Computed values

transition-state theory on rev-vdW-DF2//r²SCAN+rVV10 run on bare Ru(0001) slab, reaction Hf(MeCp)2Me(OMe) → Hf(MeCp)2(OMe)* + Me* (Hf(MeCp)2Me(OMe) = methoxo(methyl)bis(methylcyclopentadienyl)hafnium) at a full inhibitor layer of butylphosphonic acid (bound by BuPO3H2 → PC4H10O3* + ½ H2; 5.7 per nm²), A = 1.57 nm², P = 10 Pa (remark: not checked against measurements; a surface atom is drawn up, over an unknown barrier; from a constrained structure, not a true saddle; the final products' energy is unknown; the reference layer relaxed to a lower form; the top may be a constrained point on the way into the layer; with estimated vibrations) finished: log10 of the net rate per site in s⁻¹, ignoring competing reactions (150 °C) = -82.1, log10 of the net rate per site in s⁻¹, ignoring competing reactions (250 °C) = -67.3, log10 of the net rate per site in s⁻¹, ignoring competing reactions (350 °C) = -57.2